| formula | functional | remark | result |
|---|---|---|---|
| one W adatom on the Cu(100) surface biaxially compressed by 1.5% | PBEsol | not checked against measurements; functionals disagree on its spin | adatom migration barrier for hopping in the most favorable direction 0.809 eV; energy barrier for the exchange mechanism with a surface atom 0.719 eV |
| a single Au adatom on Ru(0001) | PBEsol | the same calculation in r2SCAN+rVV10 missed its lab check on barriers | adatom migration barrier for hopping in the most favorable direction 0.116 eV |